Hg3S2Se (space group Cc), (010) surface, 19.0 Å film by vdW-DF2 -> E_vac − E_VBM 5.41 eV
orthorhombic Al2InAsSb2(100) surface (space group Imm2, No. 44), 10.8 Å thick film by PBEsol -> E_vac − E_VBM 5.01 eV